Computed values

[PBEsol+DMFT] β-molybdenum disilicide (P6_222), Ca atom occupying a Mo lattice site, 1 in 9: largest lasting moment of a d shell in the paramagnet = 0.086 μB, largest instantaneous moment of a d shell = 1.699 μB
[DFT (LDA)] Y4HfN5 (I4/m), (110) surface, 5.3 Å film (remark: doubtful): work function = 1.46 eV
[HISS] As4Ti4Zr3 (Immm), neutral Ti antisite on the As site (9-fold site), 33-atom cell: density of states within about 0.4 eV of the Fermi level = 0.454 states/eV per atom
[hybrid DFT (HSE06)] NaHgSe (C2/m), (010) surface, 10.7 Å film: electron affinity = 2.75 eV